DFT results

Calculations on the reaction Al(Me-amd)* → Al* + Me-amd* on Ir(111) (Me-amd: N,N'-dimethylacetamidinate) with harmonic transition-state theory on rev-vdW-DF2 (remark: this method missed its lab check on barriers) yield a 200 °C forward rate constant, log10(k/s⁻¹) of 2.0, a 300 °C forward rate constant, log10(k/s⁻¹) of 3.3, a 400 °C forward rate constant, log10(k/s⁻¹) of 4.3 and a log10 of the reverse reaction rate per site in s⁻¹ at unit coverages and 300 °C of 9.3.